Simulation summary

compound	space group	case	functional	atomic volume [Å^3/atom]
HfNbCoSi2	C2/m	+1.5% biaxial strain in the (010) plane	hybrid DFT (HSE06)	14.8